When SnSiO4 in Pmn21, no. 31 (+1% biaxial (001) strain at constant perpendicular cell length) is calculated with vdW-DF-C09, the directionally averaged hole effective mass (harmonic mean) is 1.942 m_e, the strain energy per atom is 3.287 meV per atom and the mean in-plane normal stress in the tension-positive convention is 5.032 GPa. We ran r2SCAN on Ba3HfSn2O9 in P4/mmm, no. 123 and found that its directionally averaged hole effective mass (harmonic mean) is 1.808 m_e.